tetragonal Sr2MgWO6, F substituting for O (F_O), Wyckoff position 8h (0.22, 0.29, 0)
functional: r2SCAN with HSE06 band edges
remark: further charges may be stable
(+/0) defect level above the top of the valence band: 3.67 eV
donor ionization energy (+/0): 0.78 eV

ordered Sc0.25Ga0.75N [Cm], Mg substituting for Sc (Mg_Sc)
functional: r2SCAN with HSE06 band edges
remark: further charges may be stable
acceptor ionization energy (0/−): 0.77 eV
(0/−) defect level below the bottom of the conduction band: 2.61 eV

In6Se7 [P2_1/m], I substituting for Se (I_Se), Wyckoff 2e, x = 0.16, y = 0.25, z = 0.49
functional: DFT-HSE06
remark: further charges may be stable
(+/0) defect level above the top of the valence band: 0.31 eV
donor ionization energy (+/0): 0.00 eV

wurtzite AlN, diffusion of interstitial Ga, q=+3
functional: DFT-r2SCAN
energy barrier for migration within the (0 0 1) plane: 1.39 eV
migration barrier ΔEm in all three dimensions (upper limit): 1.91 eV